First-principles data

C on Hf's site near the interface of monoclinic HfO2(001) on amorphous SiO2, 0.4 Å into the monoclinic HfO2 from interface 2, at a site bonded to 7 O by HISS (remark: one site in one model; a metastable level in HSE06; includes a wider rearrangement of the stack; its depth differs with its charge; the same calculation in HSE06 missed its lab check) -> transition level above valence band of monoclinic HfO2 (-1/-2) 4.29 eV